Simulation summary

At the r²SCAN+U level, orthorhombic Mn2Co5O8 (space group #71) shows a magnetization M of 0.33 Bohr magnetons per atom.
At the r²SCAN level, Os9Al7 (space group Pm-3m) shows a magnetization M of 0.00 Bohr magnetons per atom.
According to GGA-PBE, hexagonal Ni5Eu (space group #191) has a magnetization M of 0.75 Bohr magnetons per atom.
At the r²SCAN level, rhombohedral RuNaTeO6 (space group #146) shows a magnetization M of 0.00 Bohr magnetons per atom.